Simulation summary

Calculations on the (100) surface of Ba₂CuN₂ [I4/mmm, no. 139] (4.0 Å film) with r2SCAN meta-GGA yield an average nearest-neighbor distance ⟨dNN⟩ of 2.079 Å, a vertical distance between the film's topmost and bottommost nuclei of 2.852 Å and a smallest interatomic separation of 1.794 Å.
Calculations on the (101̄0) surface of Rb₂LiTiCl₆ [P3̄m1, no. 164] (18.1 Å film) with HSE06 hybrid DFT yield an average nearest-neighbor distance ⟨dNN⟩ of 2.639 Å and a vertical distance between the film's topmost and bottommost nuclei of 16.30 Å.
Calculations on the (101̄1) surface of Y₂Se₃ [R3̄c, no. 167] (5.9 Å film) with HSE06 hybrid DFT yield an average nearest-neighbor distance ⟨dNN⟩ of 2.758 Å, a vertical distance between the film's topmost and bottommost nuclei of 3.765 Å and a smallest interatomic separation of 2.702 Å.
Calculations on the (010) surface of HgZn₂Se₃ [Cc, no. 9] (18.5 Å film) with HSE06 hybrid DFT yield an average nearest-neighbor distance ⟨dNN⟩ of 2.477 Å, a vertical distance between the film's topmost and bottommost nuclei of 16.86 Å and a smallest interatomic separation of 2.393 Å.